According to r²SCAN, a Zn atom (neighbours O at 1.91, 2.01 and 2.06 Å; H at 1.63 Å; nearest metal Zn at 2.78 Å; 1.63 Å from the defect) at an O vacancy holding one H (charge 0; as H on metal; the missing O was bonded to 1 In and 2 Zn; nearest metals Zn at 1.7 Å, Zn at 2.0 Å, In at 2.3 Å, Zn at 3.0 Å and Zn at 3.1 Å) in amorphous In-Ga-Zn oxide (In:Ga:Zn = 1:1:2) (remark: not checked against measurements; a learned potential made the glass; the isotropic part lacks core polarization; this form is never the stable one in HSE06) has an isotropic ⁶⁷Zn hyperfine coupling of 15.9 MHz, a principal ⁶⁷Zn hyperfine value (smallest in size) of 14.9 MHz, a principal ⁶⁷Zn hyperfine value (middle in size) of 15.0 MHz and a principal ⁶⁷Zn hyperfine value (largest in size) of 18.0 MHz.